When the (110) surface of Heusler LiPd2Ga (Fm-3m) (10.5 Å film) is calculated with DFT (r2SCAN) (remark: doubtful: it includes the strain energy of another functional's geometry), the specific surface energy is 1.1 J m⁻².